First-principles data

PoI₂Br₆ (C2/c) by r2SCAN+rVV10 → average Po Bader charge 1.62 e, average I Bader charge 0.24 e, average Br Bader charge -0.35 e